DFT results

According to r²SCAN, a NiCu3(110) slab (Cmmm, orthorhombic) has a surface energy σ of 1.9 J/m².
According to r²SCAN, Fe5Al6 (Immm, orthorhombic) has an E_form of -0.2 eV/atom.
At the r2SCAN+rVV10 level, Ni3TeSe (R3, rhombohedral) shows a width of the spectral range with hyperbolic behavior of 0.00 eV, a C* of 7, a L* value of 81, an a* value of -1, a CIE b* of 7 and a smallest eigenvalue of the plasma frequency tensor of 3.45 eV.
At the r²SCAN level, MgCdZn2O4 (I-42m) shows an E_form of -1.8 eV/atom.
According to r2SCAN+rVV10, wurtzite HgTe (P63mc) has a bulk modulus K of 43 GPa. In experiments on HgTe (zincblende, F-43m), the bulk modulus is 44 GPa.
According to r²SCAN, a ScHf5(20-21) slab (P-62m, hexagonal) has a surface energy σ of 2.1 J/m².
At the r2SCAN+rVV10 level, spinel ZnSc2O4 shows a net magnetic moment μ of 0.0 μB per atom.
At the HSE level, BiZrO4 (P-1, triclinic) shows a calculated Eg (direct) of 2.10 eV.
At the r²SCAN level, LaGaTeO6 (P-31c, trigonal) shows an E_form of -2.2 eV/atom.
According to r²SCAN, Y4As3 (R-3m) has a ρph(300 K) along the best-conducting direction (r2SCAN, SOC-corrected where applicable) of 35.63 μΩ-cm.
At the r2SCAN+rVV10, an upper bound level, MgZn4Se5 (P3m1, trigonal) shows a ferroelectric double-well depth of 143.7 meV per atom and a polarization switching barrier of 186.4 meV per atom.
At the r2SCAN+rVV10 level, the (310) surface of Sb3Te2S2 (C2/m) shows a surface energy σ of 0.2 J/m².